Simulation summary

We ran Meep, on r²SCAN+rVV10 with the gap of G₀W₀@r²SCAN on trigonal Pb3Se2S (P-3m1) (gap: G0W0, wavelength: 365, period: 100, width: 30, height: 150) and found that its wire-grid polarisation extinction ratio for 365 nm light is 46.8 dB and its transmission of the wire grid at 365 nm is 61 %.
When L12 Pt3Hf is calculated with Meep, on r²SCAN, the wire-grid polarisation extinction ratio for 365 nm light is 41.1 dB and the transmission of the wire grid at 365 nm is 65 %.
We ran Meep, on r²SCAN on tetragonal PbNi2Dy2Sb (P-4m2) and found that its wire-grid polarisation extinction ratio for 365 nm light is 29.0 dB and its transmission of the wire grid at 365 nm is 65 %.
We ran Meep, on r²SCAN on cubic Re4Ta3Ti (Im-3m) and found that its wire-grid polarisation extinction ratio for 365 nm light is 51.4 dB and its transmission of the wire grid at 365 nm is 59 %.
We ran Meep, on r²SCAN with the gap of HSE06 on beta-MnO2 (P42/mnm) and found that its wire-grid polarisation extinction ratio for 365 nm light is 15.7 dB and its transmission of the wire grid at 365 nm is 74 %.
When tetragonal SnCd5Li6Sb4 (I-4) is calculated with Meep, on r²SCAN+rVV10 with the gap of HSE06, the wire-grid polarisation extinction ratio for 365 nm light is 64.3 dB and the transmission of the wire grid at 365 nm is 58 %.
When trigonal Be2CaAs2 (P-3m1) is calculated with Meep, on r²SCAN with the gap of HSE06, the wire-grid polarisation extinction ratio for 365 nm light is 18.9 dB and the transmission of the wire grid at 365 nm is 71 %.
We ran Meep, on r²SCAN with the gap of HSE06 on 3R-MoSeS (R3m) and found that its wire-grid polarisation extinction ratio for 365 nm light is 51.8 dB and its transmission of the wire grid at 365 nm is 59 %.
When monoclinic Ir2RhVTaMgSb3 (Cm) is calculated with Meep, on r²SCAN with the gap of HSE06, the wire-grid polarisation extinction ratio for 365 nm light is 56.8 dB and the transmission of the wire grid at 365 nm is 59 %.
When rhombohedral Y2GeSe (R-3m) is calculated with Meep, on r²SCAN, the wire-grid polarisation extinction ratio for 365 nm light is 20.3 dB and the transmission of the wire grid at 365 nm is 68 %.
When Li4CuNb5O10 (P-6m2) is calculated with Meep, on r²SCAN+U with the gap of HSE06, the wire-grid polarisation extinction ratio for 365 nm light is 14.0 dB and the transmission of the wire grid at 365 nm is 76 %.
We ran Meep, on r²SCAN on rhombohedral Al5Cu2Mn4CrSi6 (R-3m) and found that its wire-grid polarisation extinction ratio for 365 nm light is 36.6 dB and its transmission of the wire grid at 365 nm is 64 %.
We ran Meep, on r²SCAN on Sn7SiO4 (P-4) and found that its wire-grid polarisation extinction ratio for 365 nm light is 29.4 dB and its transmission of the wire grid at 365 nm is 65 %.
When HgGe5Si2SbAs (P3m1) is calculated with Meep, on r²SCAN with the gap of HSE06, the wire-grid polarisation extinction ratio for 365 nm light is 44.5 dB and the transmission of the wire grid at 365 nm is 57 %.
When FeCoBe8AlSi (R3m) (gap: HSE06, wavelength: 365, period: 100, width: 30, height: 150) is calculated with an index that was given by hand (remark: a lower bound, with an index that was given by hand), the wire-grid polarisation extinction ratio for 365 nm light is 67.6 dB.
We ran Meep, on r²SCAN on cubic BiGa4Sb3 (P-43m) and found that its wire-grid polarisation extinction ratio for 365 nm light is 55.2 dB and its transmission of the wire grid at 365 nm is 57 %.
We ran Meep, on r²SCAN on Sc4Te4Se (C2/m) and found that its wire-grid polarisation extinction ratio for 365 nm light is 19.8 dB and its transmission of the wire grid at 365 nm is 69 %.
We ran Meep, on r²SCAN with the gap of HSE06 on rhombohedral Ir3RhSb4Se4 (R3) and found that its wire-grid polarisation extinction ratio for 365 nm light is 61.9 dB and its transmission of the wire grid at 365 nm is 57 %.
We ran Meep, on r²SCAN with the gap of HSE06 on tetragonal Al2HgSiSb4 (I-42m) and found that its wire-grid polarisation extinction ratio for 365 nm light is 43.7 dB and its transmission of the wire grid at 365 nm is 61 %.
When tetragonal Ni5SbAs (P4/mmm) is calculated with Meep, on r²SCAN, the wire-grid polarisation extinction ratio for 365 nm light is 23.4 dB and the transmission of the wire grid at 365 nm is 65 %.
When In4AsSe3 (Pm-3m) is calculated with Meep, on r²SCAN, the wire-grid polarisation extinction ratio for 365 nm light is 35.3 dB and the transmission of the wire grid at 365 nm is 65 %.
When monoclinic Rh3VTaMgSb3 (Cm) (gap: HSE06, wavelength: 365, period: 100, width: 30, height: 150) is calculated with Meep, on r²SCAN with the gap of HSE06, the wire-grid polarisation extinction ratio for 365 nm light is 53.6 dB and the transmission of the wire grid at 365 nm is 59 %.
When tetragonal AlGa4Ir3 (P-4n2) is calculated with Meep, on r²SCAN, the wire-grid polarisation extinction ratio for 365 nm light is 47.2 dB and the transmission of the wire grid at 365 nm is 61 %.
When orthorhombic V3O8 (Cmmm) is calculated with Meep, on r²SCAN, the wire-grid polarisation extinction ratio for 365 nm light is 25.0 dB and the transmission of the wire grid at 365 nm is 66 %.
When orthorhombic Mo2VTa3Si12 (C222) is calculated with Meep, on r²SCAN, the wire-grid polarisation extinction ratio for 365 nm light is 60.6 dB and the transmission of the wire grid at 365 nm is 58 %.
We ran Meep, on r²SCAN with the gap of HSE06 on tetragonal BiSnIr2TaHf (P-4m2) and found that its wire-grid polarisation extinction ratio for 365 nm light is 49.8 dB and its transmission of the wire grid at 365 nm is 57 %.
We ran Meep, on r²SCAN on Ca4Sc2Pb2CO (P4/mmm) and found that its wire-grid polarisation extinction ratio for 365 nm light is 31.3 dB and its transmission of the wire grid at 365 nm is 65 %.
We ran Meep, on r²SCAN on tetragonal Bi3Ba6O2 (I4/mmm) and found that its wire-grid polarisation extinction ratio for 365 nm light is 16.9 dB and its transmission of the wire grid at 365 nm is 70 %.
When monoclinic NiO2 (C2/m) is calculated with Meep, on r²SCAN with the gap of HSE06, the wire-grid polarisation extinction ratio for 365 nm light is 45.6 dB and the transmission of the wire grid at 365 nm is 61 %.
We ran Meep, on r²SCAN on trigonal MoTa2CN2 (P3m1) and found that its wire-grid polarisation extinction ratio for 365 nm light is 49.8 dB and its transmission of the wire grid at 365 nm is 58 %.
We ran Meep, on r²SCAN on orthorhombic VB4 (Pnnm) and found that its wire-grid polarisation extinction ratio for 365 nm light is 27.0 dB and its transmission of the wire grid at 365 nm is 65 %.
When tetragonal SnPt2Sc2Te (I-42d) is calculated with Meep, on r²SCAN with the gap of HSE06, the wire-grid polarisation extinction ratio for 365 nm light is 34.8 dB and the transmission of the wire grid at 365 nm is 64 %.